Computed values

scalar-relativistic Hartree-Fock predicts that a two-atom system of uncharged Be and P in free space (lowest electronic state found, relative to the separate atoms) (remark: not checked against measurements) has an interaction energy at a separation of 0.07 Å of 7860.8 eV, an interaction energy at a separation of 0.1 Å of 4685.7 eV, an interaction energy at a separation of 0.125 Å of 3297.9 eV, an interaction energy at a separation of 0.15 Å of 2439.7 eV, an interaction energy at a separation of 0.2 Å of 1489.5 eV and an interaction energy at a separation of 0.25 Å of 1002.5 eV.

scalar-relativistic MP2 gives an isolated pair of neutral P and Mn atoms (lowest electronic state found, relative to the separate atoms) (remark: not checked against measurements) an interaction energy at a separation of 0.2 Å of 7227.3 eV, an interaction energy at a separation of 0.25 Å of 4629.2 eV, an interaction energy at a separation of 0.3 Å of 3036.6 eV, an interaction energy at a separation of 0.35 Å of 2055.9 eV, an interaction energy at a separation of 0.4 Å of 1444.5 eV and an interaction energy at a separation of 0.45 Å of 1045.6 eV.

scalar-relativistic ωB97M-V predicts that a two-atom system of uncharged F and Os in free space (lowest electronic state found, relative to the separate atoms) (remark: not checked against measurements; lacks spin-orbit coupling, which matters here) has an interaction energy at a separation of 1.4 Å of 2.463 eV, an interaction energy at a separation of 1.5 Å of -1.073 eV and an interaction energy at a separation of 1.6 Å of -2.946 eV.

scalar-relativistic r2SCAN gives a two-atom system of uncharged Mn and Ru in free space (lowest electronic state found, relative to the separate atoms) (remark: not checked against measurements) an interaction energy at a separation of 2 Å of -1.638 eV.

scalar-relativistic CCSD(T) gives a two-atom system of uncharged Ni and As in free space (lowest electronic state found, relative to the separate atoms) (remark: not checked against measurements) an interaction energy at a separation of 1.3 Å of 20.59 eV, an interaction energy at a separation of 1.4 Å of 11.72 eV, an interaction energy at a separation of 1.5 Å of 6.118 eV, an interaction energy at a separation of 1.6 Å of 2.622 eV, an interaction energy at a separation of 1.8 Å of -0.748 eV and an interaction energy at a separation of 2 Å of -1.702 eV.

scalar-relativistic r2SCAN predicts that a two-atom system of uncharged Si and Sb in free space (lowest electronic state found, relative to the separate atoms) (remark: not checked against measurements) has an interaction energy at a separation of 0.25 Å of 7650.7 eV, an interaction energy at a separation of 0.3 Å of 5101.9 eV, an interaction energy at a separation of 0.35 Å of 3541.3 eV, an interaction energy at a separation of 0.45 Å of 1802.3 eV, an interaction energy at a separation of 0.5 Å of 1335.5 eV and an interaction energy at a separation of 0.6 Å of 788.2 eV.

scalar-relativistic Hartree-Fock predicts that a two-atom system of uncharged Te and Ir in free space (lowest electronic state found, relative to the separate atoms) (remark: not checked against measurements) has an interaction energy at a separation of 0.9 Å of 512.2 eV, an interaction energy at a separation of 1 Å of 326.5 eV and an interaction energy at a separation of 1.1 Å of 211.2 eV.

scalar-relativistic LDA gives a two-atom system of uncharged F and Pb in free space (lowest electronic state found, relative to the separate atoms) (remark: not checked against measurements) an interaction energy at a separation of 0.6 Å of 639.1 eV, an interaction energy at a separation of 0.7 Å of 372.0 eV and an interaction energy at a separation of 0.8 Å of 224.9 eV.

scalar-relativistic Hartree-Fock gives a two-atom system of uncharged Cl and Ta in free space (lowest electronic state found, relative to the separate atoms) (remark: not checked against measurements; lacks spin-orbit coupling, which matters here) an interaction energy at a separation of 1 Å of 136.9 eV, an interaction energy at a separation of 1.1 Å of 88.99 eV, an interaction energy at a separation of 1.2 Å of 58.86 eV, an interaction energy at a separation of 1.3 Å of 38.14 eV, an interaction energy at a separation of 1.4 Å of 24.33 eV and an interaction energy at a separation of 1.5 Å of 14.95 eV.

scalar-relativistic Hartree-Fock gives a two-atom system of uncharged V and Cr in free space (lowest electronic state found, relative to the separate atoms) (remark: not checked against measurements) an interaction energy at a separation of 0.2 Å of 10337.0 eV, an interaction energy at a separation of 0.25 Å of 6385.1 eV, an interaction energy at a separation of 0.3 Å of 4090.6 eV, an interaction energy at a separation of 0.35 Å of 2736.7 eV, an interaction energy at a separation of 0.4 Å of 1913.6 eV and an interaction energy at a separation of 0.45 Å of 1392.8 eV.

scalar-relativistic PBE0 gives a two-atom system of uncharged Ti and Mo in free space (lowest electronic state found, relative to the separate atoms) (remark: not checked against measurements) an interaction energy at a separation of 2 Å of -1.703 eV.

scalar-relativistic LDA predicts that a two-atom system of uncharged In and Os in free space (lowest electronic state found, relative to the separate atoms) (remark: not checked against measurements; lacks spin-orbit coupling, which matters here) has an interaction energy at a separation of 1.8 Å of 5.915 eV, an interaction energy at a separation of 2 Å of -0.067 eV, an interaction energy at a separation of 2.2 Å of -2.367 eV and an interaction energy at a separation of 2.4 Å of -3.181 eV.

scalar-relativistic r2SCAN predicts that a two-atom system of uncharged I and Hf in free space (lowest electronic state found, relative to the separate atoms) (remark: not checked against measurements; lacks spin-orbit coupling, which matters here) has an interaction energy at a separation of 1.8 Å of 10.19 eV, an interaction energy at a separation of 2 Å of 2.199 eV, an interaction energy at a separation of 2.2 Å of -1.548 eV and an interaction energy at a separation of 2.4 Å of -3.142 eV.

scalar-relativistic r2SCAN gives a two-atom system of uncharged As and Nb in free space (lowest electronic state found, relative to the separate atoms) (remark: not checked against measurements) an interaction energy at a separation of 0.7 Å of 635.9 eV, an interaction energy at a separation of 0.8 Å of 386.4 eV, an interaction energy at a separation of 0.9 Å of 245.8 eV, an interaction energy at a separation of 1 Å of 159.5 eV, an interaction energy at a separation of 1.1 Å of 104.0 eV and an interaction energy at a separation of 1.2 Å of 67.67 eV.

scalar-relativistic MP2 predicts that a two-atom system of uncharged N and W in free space (lowest electronic state found, relative to the separate atoms) (remark: not checked against measurements) has an interaction energy at a separation of 0.5 Å of 768.3 eV and an interaction energy at a separation of 0.6 Å of 422.2 eV.

scalar-relativistic r2SCAN gives a two-atom system of uncharged B and W in free space (lowest electronic state found, relative to the separate atoms) (remark: not checked against measurements) an interaction energy at a separation of 0.45 Å of 790.9 eV, an interaction energy at a separation of 0.5 Å of 575.9 eV and an interaction energy at a separation of 0.6 Å of 322.8 eV.

scalar-relativistic ωB97M-V predicts that a two-atom system of uncharged Se and Ta in free space (lowest electronic state found, relative to the separate atoms) (remark: not checked against measurements) has an interaction energy at a separation of 0.8 Å of 500.3 eV and an interaction energy at a separation of 0.9 Å of 307.8 eV.

scalar-relativistic ωB97M-V gives a two-atom system of uncharged Ca and In in free space (lowest electronic state found, relative to the separate atoms) (remark: not checked against measurements) an interaction energy at a separation of 0.25 Å of 10135.4 eV, an interaction energy at a separation of 0.3 Å of 6700.1 eV, an interaction energy at a separation of 0.35 Å of 4514.1 eV, an interaction energy at a separation of 0.4 Å of 3169.2 eV, an interaction energy at a separation of 0.45 Å of 2299.0 eV and an interaction energy at a separation of 0.5 Å of 1715.6 eV.

scalar-relativistic LDA gives a two-atom system of uncharged Si and Sr in free space (lowest electronic state found, relative to the separate atoms) (remark: not checked against measurements) an interaction energy at a separation of 1.1 Å of 75.19 eV, an interaction energy at a separation of 1.2 Å of 49.85 eV, an interaction energy at a separation of 1.3 Å of 32.89 eV, an interaction energy at a separation of 1.4 Å of 21.68 eV, an interaction energy at a separation of 1.5 Å of 14.28 eV and an interaction energy at a separation of 1.6 Å of 9.384 eV.

scalar-relativistic ωB97M-V gives a two-atom system of uncharged K and Te in free space (lowest electronic state found, relative to the separate atoms) (remark: not checked against measurements) an interaction energy at a separation of 0.6 Å of 1018.5 eV, an interaction energy at a separation of 0.7 Å of 608.0 eV, an interaction energy at a separation of 0.8 Å of 385.9 eV, an interaction energy at a separation of 0.9 Å of 257.4 eV, an interaction energy at a separation of 1 Å of 176.5 eV and an interaction energy at a separation of 1.1 Å of 122.4 eV.

scalar-relativistic CCSD(T) predicts that a two-atom system of uncharged N and Zn in free space (lowest electronic state found, relative to the separate atoms) (remark: not checked against measurements) has an interaction energy at a separation of 0.125 Å of 10067.5 eV, an interaction energy at a separation of 0.15 Å of 7261.2 eV, an interaction energy at a separation of 0.2 Å of 4110.4 eV, an interaction energy at a separation of 0.25 Å of 2552.2 eV, an interaction energy at a separation of 0.3 Å of 1707.7 eV and an interaction energy at a separation of 0.35 Å of 1198.8 eV.

scalar-relativistic PBE0 predicts that a two-atom system of uncharged P and Ti in free space (lowest electronic state found, relative to the separate atoms) (remark: not checked against measurements) has an interaction energy at a separation of 0.45 Å of 981.1 eV, an interaction energy at a separation of 0.5 Å of 733.6 eV, an interaction energy at a separation of 0.6 Å of 440.9 eV, an interaction energy at a separation of 0.7 Å of 284.0 eV, an interaction energy at a separation of 0.8 Å of 183.6 eV and an interaction energy at a separation of 0.9 Å of 113.5 eV.

scalar-relativistic CCSD(T) predicts that an isolated pair of neutral Be and Cr atoms (lowest electronic state found, relative to the separate atoms) (remark: not checked against measurements) has an interaction energy at a separation of 0.07 Å of 12038.4 eV, an interaction energy at a separation of 0.1 Å of 7094.2 eV, an interaction energy at a separation of 0.125 Å of 4986.9 eV, an interaction energy at a separation of 0.15 Å of 3682.9 eV, an interaction energy at a separation of 0.2 Å of 2178.6 eV and an interaction energy at a separation of 0.25 Å of 1367.1 eV.

scalar-relativistic LDA predicts that a two-atom system of uncharged Sb and Lu in free space (lowest electronic state found, relative to the separate atoms) (remark: not checked against measurements) has an interaction energy at a separation of 0.9 Å of 427.6 eV, an interaction energy at a separation of 1 Å of 271.0 eV, an interaction energy at a separation of 1.1 Å of 176.6 eV, an interaction energy at a separation of 1.2 Å of 116.2 eV, an interaction energy at a separation of 1.3 Å of 76.60 eV and an interaction energy at a separation of 1.4 Å of 50.02 eV.

scalar-relativistic LDA gives an isolated pair of neutral Ar and Fe atoms (lowest electronic state found, relative to the separate atoms) (remark: not checked against measurements) an interaction energy at a separation of 1.8 Å of 1.798 eV, an interaction energy at a separation of 2 Å of 0.663 eV, an interaction energy at a separation of 2.2 Å of 0.191 eV, an interaction energy at a separation of 2.4 Å of 0.017 eV, an interaction energy at a separation of 2.6 Å of -0.045 eV and an interaction energy at a separation of 2.8 Å of -0.066 eV.

scalar-relativistic LDA gives an isolated pair of neutral Mn and Sr atoms (lowest electronic state found, relative to the separate atoms) (remark: not checked against measurements) an interaction energy at a separation of 0.6 Å of 880.6 eV, an interaction energy at a separation of 0.7 Å of 518.1 eV, an interaction energy at a separation of 0.8 Å of 301.2 eV, an interaction energy at a separation of 0.9 Å of 177.5 eV, an interaction energy at a separation of 1 Å of 108.9 eV and an interaction energy at a separation of 1.1 Å of 67.25 eV.

scalar-relativistic CCSD(T) gives an isolated pair of neutral Ne and Co atoms (lowest electronic state found, relative to the separate atoms) (remark: not checked against measurements) an interaction energy at a separation of 0.45 Å of 730.2 eV, an interaction energy at a separation of 0.5 Å of 523.9 eV, an interaction energy at a separation of 0.6 Å of 290.5 eV, an interaction energy at a separation of 0.7 Å of 174.5 eV, an interaction energy at a separation of 0.8 Å of 109.9 eV and an interaction energy at a separation of 0.9 Å of 69.37 eV.

scalar-relativistic PBE0 predicts that an isolated pair of neutral Br and Ir atoms (lowest electronic state found, relative to the separate atoms) (remark: not checked against measurements; lacks spin-orbit coupling, which matters here) has an interaction energy at a separation of 1.1 Å of 133.7 eV, an interaction energy at a separation of 1.2 Å of 82.68 eV, an interaction energy at a separation of 1.3 Å of 50.82 eV, an interaction energy at a separation of 1.4 Å of 30.62 eV, an interaction energy at a separation of 1.5 Å of 17.70 eV and an interaction energy at a separation of 1.6 Å of 9.441 eV.

scalar-relativistic MP2 gives an isolated pair of neutral Ca and Co atoms (lowest electronic state found, relative to the separate atoms) (remark: not checked against measurements) an interaction energy at a separation of 0.5 Å of 1020.3 eV, an interaction energy at a separation of 0.6 Å of 534.5 eV, an interaction energy at a separation of 0.7 Å of 287.0 eV, an interaction energy at a separation of 0.8 Å of 161.7 eV, an interaction energy at a separation of 0.9 Å of 94.70 eV and an interaction energy at a separation of 1 Å of 56.03 eV.

scalar-relativistic MP2 gives an isolated pair of neutral Mn and Ni atoms (lowest electronic state found, relative to the separate atoms) (remark: not checked against measurements; less sure, as one determinant describes the pair poorly) an interaction energy at a separation of 0.5 Å of 1138.8 eV, an interaction energy at a separation of 1.6 Å of 2.353 eV and an interaction energy at a separation of 1.8 Å of 1.060 eV.

scalar-relativistic MP2 predicts that a two-atom system of uncharged O and Pd in free space (lowest electronic state found, relative to the separate atoms) (remark: not checked against measurements) has an interaction energy at a separation of 1.3 Å of 5.484 eV, an interaction energy at a separation of 1.4 Å of 1.261 eV, an interaction energy at a separation of 1.5 Å of -0.793 eV and an interaction energy at a separation of 1.6 Å of -1.799 eV.

scalar-relativistic Hartree-Fock gives a two-atom system of uncharged Ca and Kr in free space (lowest electronic state found, relative to the separate atoms) (remark: not checked against measurements) an interaction energy at a separation of 0.25 Å of 7871.8 eV, an interaction energy at a separation of 0.3 Å of 5147.4 eV, an interaction energy at a separation of 0.35 Å of 3573.1 eV, an interaction energy at a separation of 0.4 Å of 2562.6 eV, an interaction energy at a separation of 0.45 Å of 1809.1 eV and an interaction energy at a separation of 0.5 Å of 1312.3 eV.